DFT results

Formula; Symmetry; Functional; Result
Sr5As3O12Cl apatite; -; r2SCAN; "average volume of strontium atoms by Bader partitioning 17.1 Å3; average volume of arsenic atoms by Bader partitioning 7.8 Å3; average volume of oxygen atoms by Bader partitioning 16.0 Å3; average volume of chlorine atoms by Bader partitioning 29.1 Å3"
Zr2MgK2S6; C2/m; r2SCAN+rVV10; "average volume of potassium atoms by Bader partitioning 21.1 Å3; average volume of magnesium atoms by Bader partitioning 5.8 Å3; average volume of zirconium atoms by Bader partitioning 12.3 Å3; average volume of sulfur atoms by Bader partitioning 31.7 Å3"
AlCsP2Se2S5; C2; r2SCAN+rVV10; "average volume of cesium atoms by Bader partitioning 37.8 Å3; average volume of aluminum atoms by Bader partitioning 5.0 Å3; average volume of phosphorus atoms by Bader partitioning 11.6 Å3; average volume of selenium atoms by Bader partitioning 34.9 Å3; average volume of sulfur atoms by Bader partitioning 30.2 Å3"
LiAu5; Cmmm; r2SCAN; "average volume of lithium atoms by Bader partitioning 3.3 Å3; average volume of gold atoms by Bader partitioning 19.4 Å3"
NbBi4O8Br; Pbcn; r2SCAN; "average volume of bismuth atoms by Bader partitioning 19.3 Å3; average volume of niobium atoms by Bader partitioning 9.1 Å3; average volume of oxygen atoms by Bader partitioning 13.3 Å3; average volume of bromine atoms by Bader partitioning 33.3 Å3"
ZnPd4Ni; P4/mmm; r2SCAN; "average volume of nickel atoms by Bader partitioning 10.6 Å3; average volume of palladium atoms by Bader partitioning 15.6 Å3; average volume of zinc atoms by Bader partitioning 10.6 Å3"
Zr7Cs2CI18; R-3; r2SCAN+rVV10; "average volume of cesium atoms by Bader partitioning 39.6 Å3; average volume of zirconium atoms by Bader partitioning 15.2 Å3; average volume of carbon atoms by Bader partitioning 16.1 Å3; average volume of iodine atoms by Bader partitioning 43.4 Å3"
C9H7CrNO3; P-1; r2SCAN+rVV10; "average volume of nitrogen atoms by Bader partitioning 16.6 Å3; average volume of hydrogen atoms by Bader partitioning 5.3 Å3; average volume of chromium atoms by Bader partitioning 9.1 Å3; average volume of carbon atoms by Bader partitioning 10.3 Å3; average volume of oxygen atoms by Bader partitioning 19.1 Å3"
Ni3O4; Fd-3m; r2SCAN+U; "average volume of nickel atoms by Bader partitioning 8.3 Å3; average volume of oxygen atoms by Bader partitioning 10.8 Å3"
NaNpO4H2; P2_12_12_1; r2SCAN+U; "average volume of sodium atoms by Bader partitioning 8.8 Å3; average volume of neptunium atoms by Bader partitioning 15.4 Å3; average volume of oxygen atoms by Bader partitioning 15.4 Å3; average volume of hydrogen atoms by Bader partitioning 2.1 Å3"
CaFe2Ge3; Cmcm; r2SCAN; "average volume of calcium atoms by Bader partitioning 14.1 Å3; average volume of iron atoms by Bader partitioning 13.2 Å3; average volume of germanium atoms by Bader partitioning 20.1 Å3"
Ta2C; Pbcn; r2SCAN; "average volume of tantalum atoms by Bader partitioning 15.0 Å3; average volume of carbon atoms by Bader partitioning 11.3 Å3"
TaLi4O4; I4/m; r2SCAN; "average volume of lithium atoms by Bader partitioning 3.0 Å3; average volume of tantalum atoms by Bader partitioning 14.2 Å3; average volume of oxygen atoms by Bader partitioning 17.2 Å3"
In4Ni2La3; C2/m; r2SCAN; "average volume of lanthanum atoms by Bader partitioning 24.0 Å3; average volume of nickel atoms by Bader partitioning 21.8 Å3; average volume of indium atoms by Bader partitioning 27.8 Å3"
MnK2GeSe4; I-42m; r2SCAN+rVV10; "average volume of potassium atoms by Bader partitioning 19.8 Å3; average volume of manganese atoms by Bader partitioning 15.3 Å3; average volume of germanium atoms by Bader partitioning 15.3 Å3; average volume of selenium atoms by Bader partitioning 34.7 Å3"
Ag5Cu2Ca4; P2/m; r2SCAN; "average volume of calcium atoms by Bader partitioning 14.8 Å3; average volume of copper atoms by Bader partitioning 22.6 Å3; average volume of silver atoms by Bader partitioning 28.9 Å3"
V4Rh4Ir5; I4/m; r2SCAN; "average volume of vanadium atoms by Bader partitioning 8.8 Å3; average volume of rhodium atoms by Bader partitioning 15.2 Å3; average volume of iridium atoms by Bader partitioning 16.5 Å3"
Na3Cr2TiSe6; C2/m; r2SCAN; "average volume of sodium atoms by Bader partitioning 9.4 Å3; average volume of chromium atoms by Bader partitioning 10.9 Å3; average volume of titanium atoms by Bader partitioning 10.7 Å3; average volume of selenium atoms by Bader partitioning 32.0 Å3"
La2Ca4Sb3O2; I4/mmm; r2SCAN+rVV10; "average volume of calcium atoms by Bader partitioning 13.8 Å3; average volume of lanthanum atoms by Bader partitioning 24.8 Å3; average volume of antimony atoms by Bader partitioning 48.5 Å3; average volume of oxygen atoms by Bader partitioning 16.8 Å3"
Pt4ScYSi2; Amm2; r2SCAN; "average volume of yttrium atoms by Bader partitioning 13.3 Å3; average volume of scandium atoms by Bader partitioning 10.6 Å3; average volume of platinum atoms by Bader partitioning 21.7 Å3; average volume of silicon atoms by Bader partitioning 11.0 Å3"
Ru5Nb2GeB2; P4/mbm; r2SCAN; "average volume of niobium atoms by Bader partitioning 12.7 Å3; average volume of ruthenium atoms by Bader partitioning 15.1 Å3; average volume of germanium atoms by Bader partitioning 12.4 Å3; average volume of boron atoms by Bader partitioning 7.1 Å3"
Au3Zr5B; P6_3/mcm; r2SCAN; "average volume of zirconium atoms by Bader partitioning 14.6 Å3; average volume of gold atoms by Bader partitioning 27.3 Å3; average volume of boron atoms by Bader partitioning 14.9 Å3"
CrCo4Al5; P4/mmm; r2SCAN; "average volume of chromium atoms by Bader partitioning 15.3 Å3; average volume of cobalt atoms by Bader partitioning 18.3 Å3; average volume of aluminum atoms by Bader partitioning 6.4 Å3"
Sn2AlSr; P2_1/m; r2SCAN; "average volume of strontium atoms by Bader partitioning 21.8 Å3; average volume of aluminum atoms by Bader partitioning 16.2 Å3; average volume of tin atoms by Bader partitioning 39.1 Å3"